Simulation summary

Q: What does r²SCAN give for the H interstitial at SiO<sub>2</sub>/4H-SiC interfaces on the two polar faces (1.5 Å into the amorphous SiO2 from interface 2, the C face, (000-1), of 4H-SiC against SiO2, bonded to 2 O at charge +1, bonded to 1 O at charge -1) (remark: one site in one model; includes a wider rearrangement of the stack; the H stays a proton, with its electrons on the stack's own atoms; not converged with the cell's size; its depth differs with its charge; the same calculation in HSE06 missed its lab check)?
A: The E<sub>t</sub> − E<sub>v</sub> (+1/-1), 4H-SiC is 1.24 eV.